Calculated properties

Within r2SCAN+rVV10, wurtzite Al0.75Sc0.25N with Ga on 8.33% of the cation sites ((0001) film at -2% biaxial strain, one quasi-random Al32Sc12Ga4N48 cell, single domain) is found to have a clamped-ion piezoelectric constant e33 of -0.67 C/m², an internal-strain part of the piezoelectric constant e33 of 2.22 C/m² and a clamped-ion elastic constant C33 of 422 GPa. the polar o-phase of HfO2 (Pca2_1) with Si substituting 3.12% of the cations and 1.56% of the O sites left vacant without charge compensation (stress-free, one quasi-random Hf31SiO63 cell, single domain, axis 1 the long one and 3 along the polarization as counted from fluorite) was studied in r2SCAN+rVV10, where its clamped-ion piezoelectric constant e33 equals 0.59 C/m², its internal-strain part of the piezoelectric constant e33 equals -2.10 C/m² and its clamped-ion elastic constant C33 equals 453 GPa.